Within LAK with a full core hole on r2SCAN geometries, an O atom (neighbours Ga at 1.82 Å (which has 4 O), Zn at 2.02 Å (5 O), In at 2.10 Å (6 O)) in amorphous InGaZnO4 (defect-free, quenched sample 5, 1 eV broadening, energy scale calibrated to ZnO's measured peak) (remark: not checked against measurements; a learned potential made the glass) is found to have an O K-edge XAS peak cross-section (1st of 3 peaks) of 0.97 Mb, an O K-edge XAS peak cross-section (peak 2 of 3) of 0.84 Mb and a σ$_{peak}$ (O K-edge XAS, peak 3 of 3) of 0.50 Mb.
HCOOH* + Br* → HCOO* + HBr* on Mo(110) was studied in RPBE//rev-vdW-DF2 (remark: not checked against measurements), where its reaction energy with each species adsorbed separately equals 1.42 eV.
Within r²SCAN, Al on Hf's site in a stack of monoclinic HfO2(010) between W(110) electrodes with 5.6 more O per nm² (3.0 Å from the electrode's outer plane at interface 1, in the monoclinic HfO2, at a site bonded to 6 O, 9.4×10¹³ per cm²) (remark: one site in one model) is found to have a Bader electron transfer from the defect to the electrode of -0.41, a nearest-neighbour distance of the Al atom (Al–O) of 1.89 Å and a Bader charge on Al of 2.60 e.
Within PBEsol ΔSCF on r2SCAN+rVV10 geometries, an O atom (in C2H4O; bonded to C, and to Si of the surface) of reacted MeCHO (inserted into a surface Si-Si bond) on Si(100)-(2×1) with one OH and one H coadsorbed on each dimer in a non-alternating arrangement along the row (coverage 0.85 × 10¹⁴ cm⁻²) (remark: other products may be lower) is found to have an E$_B$(O 1s) (adsorbate-free surface E$_{vac}$ = 0, calibrated to one experimental line) of 536.18 eV.
the reaction Ru(Cp)* + H* → Ru* + CpH* on Al-terminated RuAl(100) was studied in r2SCAN+rVV10//rev-vdW-DF2 (remark: the same calculation in rev-vdW-DF2 missed its lab check; the path may rise further; only an estimate, as no saddle converged), where its E$_{act}$ vs. separately adsorbed reactants equals 2.40 eV.
Within PBEsol + Boltzmann transport with a constant mean free path, Ga$_3$Rh in Cmcm (relaxed using the r2SCAN functional, a the shortest axis and b the longest) (remark: the same calculation in r2SCAN missed its lab check) is found to have an ordinary R$_H$ at 295 K (H ∥ a, low-field limit, negative if electron-like) of 4.13 ×10⁻¹⁰ m³/C, an ordinary R$_H$ at 295 K (H ∥ b, low-field limit, negative if electron-like) of 1.48 ×10⁻¹⁰ m³/C, a weak-field ordinary Hall constant at 295 K for a c-axis field (positive if hole-like) of 1.45 ×10⁻¹⁰ m³/C and an orientationally averaged weak-field ordinary Hall coefficient at 295 K of 2.35 ×10⁻¹⁰ m³/C.
Within r2SCAN + Landauer transport, the Σ51 (117)[1-10] symmetric tilt grain boundary in fluorite CoSi2 (remark: this method missed its lab check on pure metals' clean boundaries; may depend on the cell's size) is found to have a specific resistance of 1.96 fΩ m², a mean electron reflection probability of 60.9 % and a Landauer conductance divided by cross-sectional area of 0.3112 ×10¹⁵ S/m².
fluorine substituting for oxygen in amorphous indium zinc oxide with In:Zn = 1:3 (E$_F$ = E$_C$, referenced to ½F$_2$ and ½O$_2$, O site with neighbors Zn (1.93 Å), Zn (1.96 Å), In (2.17 Å) and Zn (2.19 Å) in the pristine host) was studied in HSE (remark: a learned potential made the glass; not checked against measurements; one site in one model), where its E^f (q = +1) equals -1.25 eV and its E^f (q = -1) equals 0.62 eV.
Within a collision-limit estimate on PBE0-D3(BJ), the gas-phase reaction Si(CH2SiMe3)F3 → SiF3 + CH2SiMe3 (remark: not checked against measurements) is found to have an upper-limit estimate of log10(k$_∞$ / s⁻¹) at T = 200 °C of -26.1, an upper-limit estimate of log10(k$_∞$ / s⁻¹) at T = 300 °C of -18.0 and an upper-limit estimate of log10(k$_∞$ / s⁻¹) at T = 400 °C of -12.4.
Within HSE, substitutional ruthenium on the zinc site (Ru$_{\mathrm{Zn}}$) in wurtzite zinc oxide in P6$_3$mc (most stable geometry for each charge state) (remark: not checked against measurements) is found to have a min eig(P$_{ij}$), elastic dipole tensor, q = +1, E$_F$ − E$_{VBM}$ = 0 (positive for expansion) of 6.4 eV, an elastic dipole P$_{mid}$ (intermediate eigenvalue, positive for outward expansion of the crystal), charge +1, E$_F$ = VBM of 7.7 eV and a largest principal elastic dipole component, q = +1, Fermi level referenced to and set at the VBM (positive sign for lattice dilation) of 7.7 eV.
Within r2SCAN+rVV10, tetragonal (P42/nmc) HfO2 with Sc on 3.12% of the cation sites and F on 1.56% of the anion sites (stress-free, one quasi-random Hf31ScO63F cell) (remark: not checked against measurements) is found to have a Hill-averaged bulk modulus of 191 GPa and a Hill-averaged shear modulus of 54 GPa.
An In atom (neighbours O at 2.04, 2.13, 2.14, 2.17 and 2.33 Å; nearest metal Ga at 3.22 Å; 5.02 Å from the defect) at an O vacancy (charge +1; the missing O was bonded to 1 In and 2 Ga; nearest metals Ga at 1.7 Å, Ga at 1.9 Å, In at 2.6 Å, Ga at 3.1 Å and Zn at 3.4 Å) in amorphous 2:1:2 indium-gallium-zinc oxide was studied in LAK on r2SCAN geometries (remark: not checked against measurements; a learned potential made the glass; the isotropic part lacks core polarization; this form is never the stable one in HSE06), where its ¹¹⁵In Fermi contact hyperfine coupling equals 51.5 MHz, its smallest-magnitude eigenvalue of the In-115 hyperfine matrix equals 48.0 MHz, its ¹¹⁵In HFCC (intermediate-magnitude principal component) equals 48.1 MHz and its principal hyperfine parameter A$_{ii}$ of ¹¹⁵In (largest in magnitude) equals 58.5 MHz.
the reaction CH3F* → CH3* + F* on Si-terminated MnP-type RhSi(011) (axes b < a < c) was studied in optB88-vdW//rev-vdW-DF2 (remark: the same calculation in rev-vdW-DF2 missed its lab check; a structure isn't fully relaxed), where its transition-state energy relative to the adsorbed reactant equals 0.44 eV and its transition-state energy referenced to the vapor-phase reactant equals 0.10 eV.
Within HSE06 + Boltzmann transport with a constant relaxation time, Ga$_{10}$NiLa$_2$ in I4/mmm (r²SCAN geometry) (remark: the same calculation in r2SCAN missed its lab check on Hall coefficients for a constant mean free path; a component's sign depends on the scattering that is assumed; so anisotropic that a polycrystal's value can lie far from the mean) is found to have an ordinary R$_H$ at 295 K (H ∥ a, low-field limit, negative if electron-like) of 10.8 ×10⁻¹⁰ m³/C, a weak-field ordinary Hall constant at 295 K for a c-axis field (positive if hole-like) of 5.15 ×10⁻¹⁰ m³/C and an orientationally averaged weak-field ordinary Hall coefficient at 295 K of 8.92 ×10⁻¹⁰ m³/C.
Within DD-PBE0 on HSE06 geometries, substitutional oxygen on the nitrogen site (O$_{\mathrm{N}}$) in h-boron nitride in P6$_3$/mmc (at the measured lattice, charge 0, spin 1/2, about Cs symmetry, nucleus: N with 3 B at 1.44 to 1.45 Å, 3.7 Å from the atom with the most spin) is found to have a ¹⁴N isotropic hyperfine coupling constant of 0.52 MHz, an axial part b of the ¹⁴N hyperfine interaction (A∥ = a$_{iso}$ + 2b) of 0.09 MHz, an e²Qq/h (¹⁴N) of -0.13 MHz and a net spin within the atom's Voronoi cell of 0.001 electrons.
Within r²SCAN, Pd (palladium) in Fm-3m ([110] tensile deformation with full transverse and shear relaxation) (remark: a lower, probably false magnetic state was set aside; run without spin, though a magnetic state lies lower at the highest stress) is found to have a tensile Cauchy stress σ at a strain of 8.1% of 3.53 GPa, a tensile Cauchy stress σ at a strain of 8.8% of 3.67 GPa, a tensile Cauchy stress σ at a strain of 9.4% of 3.78 GPa, a tensile Cauchy stress σ at a strain of 10% of 3.80 GPa, a tensile Cauchy stress σ at a strain of 10.6% of 3.77 GPa and a tensile Cauchy stress σ at a strain of 11.2% of 3.62 GPa.
Within r²SCAN, migration of the Mn$_{\mathrm{Ru}}$–V$_{\mathrm{Ru}}$ pair in hcp ruthenium (path: the lowest for long-range travel) (remark: a rival form or path lies close; the same calculation in PBEsol missed its lab check) is found to have a ΔV$_m$ (> 0 if the migration barrier rises under compression) of 1.6 Å^3, a biaxial strain sensitivity of the activation energy for migration, (001) plane, tension positive of -75 meV/%, a lowest (signed) strain coefficient of the migration energy among orientations, under uniaxial tension along [100] of -56 meV/% and a maximum strain derivative of the migration barrier over orientations, uniaxial stress along [100] (tensile strain positive) of 24 meV/%.
wurtzite Al0.75Sc0.25N with Y on 8.33% of the cation sites ((0001) film at 0% biaxial strain, one quasi-random Al32Sc12Y4N48 cell, single domain) was studied in LDA (remark: not checked against measurements), where its e$_{33}$ equals 2.65 C/m², its e$_{31}$ equals -0.80 C/m², its e$_{15}$ equals -0.33 C/m² and its effective piezoelectric stress coefficient e$_{31}$,f of a clamped film equals -2.53 C/m².
Si-terminated C54 TiSi2(010) with one adsorbed C atom per cell (cut with its top layer 0.72 Å above the next (Ti) layer, 163 Å² surface cell, with a the shortest axis and c the longest) was studied in LAK + Boltzmann transport (remark: the same calculation in r2SCAN missed its lab check on pure metals; the bare face reconstructs in this cell), where its fraction of drift momentum lost in surface scattering, 1 - p (0 if specular) equals 0.731, its surface-scattering contribution to the resistivity–thickness product per surface, thick-film limit, averaged over current directions equals 14.16 μΩ cm nm, its (ρ − ρ$_{bulk}$)·d per surface of a thick film, current parallel to [100] equals 13.30 μΩ cm nm, its (ρ − ρ$_{bulk}$)·d per surface of a thick film, current parallel to [001] equals 15.06 μΩ cm nm, its defect cross-section for diffuse scattering equals 46.5 Å² and its defect-induced increase in the resistivity-thickness product, scaled to a defect density of 1 nm⁻² equals 9.00 μΩ cm nm.
Substitutional silver on the silicon site (Ag$_{\mathrm{Si}}$) in 4H-silicon carbide (Si(h) site, total magnetization 3 μ_B (q = 0) and 2 μ_B (q = -1)) was studied in HISS (remark: the spin is unsure; such values missed their lab check), where its E$_{em}$ for electron capture at q = 0 (vertical, if radiative) equals 1.60 eV, its vertical photoionization energy for electron emission from charge state -1 equals 2.18 eV, its vertical optical emission energy, defect to valence band, charge -1 before capture equals 1.50 eV and its vertical optical ionization energy, hole to the valence band, initial charge state 0 equals 2.08 eV.
Within rev-vdW-DF2, the sublimation 1/2 Zr2(C6H15NSi)2(NMe2)4(s) → ZrC10H27N3Si(g) (C6H15NSi has SMILES CC(C)(C)[Si](C)(C)[N-2]) (molecular crystal, space group P21/c, 2 formula units per primitive cell) (remark: this method missed its lab check on differences between like compounds; probably too high, as the crystal has no thermal expansion or disorder; a very soft mode may overstate the entropy and pressure) is found to have a molar entropy of sublimation at T = 298 K and p = 1 bar of 238 J/(mol K).
A nitrogen interstitial (N$_{\mathrm{i}}$) in beta-gallium oxide (overall spin moment 0 μB when the defect charge is +3, 1 μB when it is +2, metastable arrangement when it is +3) was studied in r²SCAN (remark: the same atoms are lower as another defect; this method missed its lab check), where its charge-state transition level (3+/2+) referenced to the VBM equals 0.37 eV and its charge-state transition level (3+/2+) under the CBM equals 2.66 eV.
the cleavage of the Si–H bond in SiH$_3$-H by aqueous HF (explicit solvation by 3 further H2O, 1 mol dm⁻³ etchant, by an associative mechanism) was studied in DLPNO-CCSD(T)/CBS//B3LYP-D4 plus ωB97M-V/SMD solvation (remark: this method missed its lab check), where its Gibbs energy of activation at 25 °C taken as the largest increase from the reactants or any preceding minimum equals 97.0 kJ/mol and its log10 of the reaction rate per bond in 1/s from the Eyring equation at 25 °C with 1 M etchant equals -4.2.
Within RPBE-D3//r2SCAN+rVV10, SF$_6$ on amorphous HfO$_2$ with 6.7 OH/nm² (undissociated, 0.84 molecules/nm²) (remark: not checked against measurements; one small patch, and a learned potential made the glass) is found to have an adsorbate binding energy E$_b$ (more negative = stronger binding) of -0.34 eV.